Simulation summary

* hexagonal MoPtS<sub>2</sub>Se<sub>2</sub> (P-6m2, no. 187): LDA (remark: doubtful: it includes the strain energy of another functional's geometry) heat of formation -0.3 eV per atom
* tetragonal AgCuZnSnTe<sub>4</sub> (I-4, no. 82): r2SCAN heat of formation -0.3 eV per atom
* trigonal TiCo<sub>2</sub>P<sub>2</sub> (P-3m1, no. 164): HSE06 heat of formation -0.7 eV per atom
* monoclinic Nb<sub>2</sub>S<sub>3</sub>O (Pm, no. 6): rVV10 heat of formation -1.5 eV per atom
* tetragonal MnSi<sub>2</sub> (P4/mmm, no. 123): LDA heat of formation -0.4 eV per atom
* rhombohedral HfNbC (R3m, no. 160): SOGGA heat of formation -0.6 eV per atom
* monoclinic MgSnHg<sub>2</sub>S<sub>4</sub> (Cm, no. 8): LDA (remark: doubtful: it includes the strain energy of another functional's geometry) heat of formation -0.7 eV per atom
* Mg3Cu2Tl (P4/mmm): r²SCAN+SOC heat of formation 0.0 eV per atom
* trigonal K<sub>3</sub>Lu<sub>3</sub>SeS<sub>5</sub> (P31m, no. 157): r²SCAN+D3(BJ) heat of formation -2.2 eV per atom
* hexagonal TaCu<sub>3</sub> (P6<sub>3</sub>/mmc, no. 194): PBEsol heat of formation 0.2 eV per atom
* hexagonal ordered Mo<sub>0.25</sub>W<sub>0.75</sub>N<sub>2</sub> (P-6m2, no. 187): r²SCAN+rVV10+SOC heat of formation -0.4 eV per atom
* monoclinic MgSiO<sub>3</sub> (P2<sub>1</sub>/m, no. 11): SevenNet-0+D3(BJ) (machine-learned potential) heat of formation -2.9 eV per atom; vs experiment: MgSiO3 (enstatite (orthorhombic), Pbca): formation enthalpy = -1545.6 kJ/mol (298.15 K)
* TiZr2 (I4/mmm): RPA@r²SCAN heat of formation 0.1 eV per atom
* cubic OsGe (P2<sub>1</sub>3, no. 198): HSE06 heat of formation 0.0 eV per atom
* K2PbSe2 (P-3m1): r²SCAN+D3(BJ) (remark: doubtful: it includes the strain energy of another functional's geometry) heat of formation -1.0 eV per atom
* triclinic Ca<sub>4</sub>ZnHg<sub>3</sub>As<sub>4</sub> (P1, no. 1): LDA (remark: doubtful: it includes the strain energy of another functional's geometry) heat of formation -0.8 eV per atom